[MACE-MPA-0 (machine-learned potential)] Pb₃TaHf₂O₉ [P-3m1]: volume per atom = 14.2 Å3/atom
[DFT-PBEsol] CdHgZn₄S₆ [P3m1]: volume per atom = 21.1 Å3/atom
[GFN1-xTB (tight binding)] GaAlAs2 [P3m1]: volume per atom = 22.8 Å3/atom
[r2SCAN+rVV10] W₂Se₃Te [P3m1]: volume per atom = 21.9 Å3/atom